Calculated properties

Compound, Symmetry, Theory, Atomic volume [A^3/atom]
C12H9Cl3N2Sn, "P-1, #2", r2SCAN+rVV10, 12.6
BaSr2ZnO4, "Cmcm, #63", DFT (r2SCAN), 16.7
SrCaZn2Sn2, "P-3m1, #164", DFT (r2SCAN), 26.6
AgInGe2O6, "C2/c, #15", DFT (r2SCAN), 13.0
Ba2SrGa2Si2, Immm, DFT (r2SCAN), 29.2
BaAgMnSe3, P21/m, DFT (r2SCAN), 24.9
YbCN2, "Pnma, #62", DFT (r2SCAN), 13.8
Gd[B(OH)4](SO4)·2H2O, P21/m, r2SCAN+rVV10, 9.0
ZrPtZn2, "F-43m, #216", DFT (r2SCAN), 16.1
RbScSnTe3, "P21/m, #11", r2SCAN+rVV10, 35.8
Rb2SrZn3F12, "R-3m, #166", DFT (r2SCAN), 15.1
Hf3Mo2Pd, Cmmm, DFT (r2SCAN), 18.0
CaNi3Ga2, "P6/mmm, #191", DFT (r2SCAN), 14.8
KCuScS3, "P21/m, #11", DFT (r2SCAN), 22.7
CoNi5Pt6, "Cmmm, #65", DFT (r2SCAN), 13.2
CeAgCl6, C2/m, r2SCAN+rVV10, 28.4
YSc5Sb6, "C2/m, #12", r2SCAN+rVV10, 25.9
HoTmO2(CN2), "P3m1, #156", DFT (r2SCAN), 13.4
LaScAs, "P4/nmm, #129", r2SCAN+rVV10, 24.8
Na2HgMnBr6, R3, r2SCAN+U+rVV10, 27.8
V6Mn2Al, C2/m, DFT (r2SCAN), 13.3
EuNi5P3, Cmcm, DFT (r2SCAN), 13.2
Pd5Bi, "Cmme, #67", DFT (r2SCAN), 16.4
BaSrNi3, "P3m1, #156", r2SCAN+rVV10, 25.9
Ag2ZnGa, "Fm-3m, #225", DFT (r2SCAN), 16.1
Cs3Sm3NpS8, R-3m, r2SCAN+rVV10, 31.6
Na3BaCa2BiSb2, "Amm2, #38", r2SCAN+rVV10, 31.0
Rb3NaCo2Br8, "P-3m1, #164", r2SCAN+U+rVV10, 33.7
BaSrMgAg, "F-43m, #216", DFT (r2SCAN), 35.5
Nb4Ni2In5, "P2/m, #10", DFT (r2SCAN), 18.3
V7Al, "Cmmm, #65", DFT (r2SCAN), 13.5
RbNpVBr6, "P-31c, #163", r2SCAN+U, 38.0